Compound; Symmetry; Case; Method; Remark; Result
otherwise H-covered Si(110); -; band of the umbrella of CH3 bonded to Si (one mode per cell) at the reacting site after the step SiH3CH3(g) → SiH2CH3* + H* (at two bonded surface atoms (bare Si and bare Si)), 1.3 nm² cell; PBEsol; the product may have lower forms; harmonic vibrational frequency 1205 cm^-1
α-cristobalite SiO2(101) surface with 4.9 single silanol groups per nm²; -; band of the symmetric C-H stretch of CH3 bonded to N (2 modes per cell) at the reacting site after the step O-Hf(C5H5)(NMe2)2* → O-HfH(C5H5)(NMe2)* + MeN=CH2 (earlier: HfCp(NMe2)3 binds at O-H and loses NMe2 as HNMe2), in-plane cell area of 1.6 nm²; r2SCAN+rVV10; "such values missed their lab check in r2SCAN+rVV10; the product may have lower forms"; "intensity-weighted harmonic frequency ΣI_iω_i/ΣI_i 2960 cm^-1; fundamental frequency in the Morse oscillator model 2827 cm^-1; harmonic wavenumber after deuteration (H → D) 2126 cm^-1"
beta-Si3N4; P63/m; C on Si's site next to a vacancy of Si, charge -4, C1 symmetry, local vibrational mode: the highest of 2 found about its light atoms, mainly a stretch of N-C; r2SCAN; "the structure may be metastable in r2SCAN; further local modes may be missing"; "harmonic frequency 1688 cm^-1; harmonic vibrational wavenumber after ¹²C → ¹³C isotopic substitution of the defect's C 1657 cm^-1; harmonic LVM frequency for ¹⁵N instead of ¹⁴N at one nitrogen located 1.25 Å from the defect carbon 1659 cm^-1"